With r2SCAN+rVV10, we obtain for a (11-2) slab of Hg8Cu16AgSi7Te24S8 (Cm, No. 8) a surface energy of 0.5 J/m2.
Calculations on 2H delafossite copper(I) aluminate with r²SCAN yield a formation energy of -2.3 eV/atom.